Crystal	Space group	Theory	Calculated least direct gap [eV]
Be6Te4I3Br	I-42d, tetragonal	HSE06	3.45